gamma-AlTi by EAM (force field) → single-crystal elastic constant C44 27.45 GPa, Poisson's ratio νH in the Hill approximation 0.355, polycrystalline longitudinal elastic wave velocity vl 5.290 km/s, transverse sound velocity vt of the polycrystalline aggregate 2.511 km/s, elastic Debye temperature θD 324.6 K [observed: AlTi (γ, P4/mmm): Poisson's ratio 0.238]
W2Nb2S7Se (space group No. 156) by r²SCAN+D3(BJ) → heat of formation -1.06 eV atom⁻¹
TiVO4 (space group Pmc21), +1.5% biaxial strain in the (001) plane, other dimensions held by HSE03 → maximum site-projected spin moment 1.049 μ_B
AgInGa5 (space group P4/mmm) by DFT-HSE06 → heat of formation 0.07 eV atom⁻¹
Ga8Se5S3 (space group P3m1), +1% biaxial strain in the (0001) plane by rev-vdW-DF2 → mean atomic volume 24.0 Å³/atom
CoIr2Fe (space group No. 59), (001)-plane biaxial strain: +2% by DFT (LDA) → calculated band gap Eg 0.00 eV
body-centered cubic Ar by PBEsol+D3(BJ) → energy relative to fcc 2.14 meV per atom
MnSiAl2 (space group No. 139) by DFT (LDA) (remark: doubtful) → single-crystal elastic constant C44 54.87 GPa, magnetocrystalline anisotropy energy (positive for an easy axis) -0.069 meV per atom, volumetric magnetocrystalline anisotropy Kmc (positive for easy axis, negative for easy plane) -0.873 MJ/m³, M_orb for the most magnetic atomic species -0.001 μ_B, Poisson's ratio νH in the Hill approximation 0.281, polycrystalline longitudinal elastic wave velocity vl 6.563 km/s